Computed values

crystal & space group & theory & result \\
\hline
C$_{17}$H$_{15}$ClN$_{2}$O$_{5}$ & P$\bar{1}$ & r2SCAN+rVV10 & avg. Bader vol. (C) 9.3 Å³; avg. Bader vol. (H) 6.3 Å³; avg. Bader vol. (O) 15.2 Å³; avg. Bader vol. (N) 11.0 Å³; avg. Bader vol. (Cl) 30.8 Å³ \\
C$_{10}$H$_{6}$N$_{4}$O$_{4}$ & P2$_{1}$/c & r2SCAN+rVV10 shifted to the HSE06 gap & direct absorption edge (α = 1 μm⁻¹) 3.09 eV; theoretical onset–gap separation (E$_{onset}$ − E$_{gap}$) 0.00 eV; direct absorption edge (α = 10 μm⁻¹) 3.35 eV; α$_{dir}$(589 nm) 0.00 per μm; ideal solar cell efficiency for a 0.5 μm thick absorber with direct absorption only 3.5 % \\
FeRh$_{4}$ZnAl$_{2}$ & P4/mmm & r²SCAN & real permittivity ε′ at 633 nm 5.8; imaginary permittivity ε″ at 633 nm 24 \\
Rh$_{6}$Zn$_{5}$Ga & Cmmm & r²SCAN & principal component of the electric field gradient at the gallium site 0.25 ×10²¹ V/m²; quadrupole asymmetry parameter for gallium 0.73; magnitude of the Ga quadrupole coupling constant 1.03 MHz; position of the highest-frequency peak in the gallium NQR spectrum 0.557 MHz \\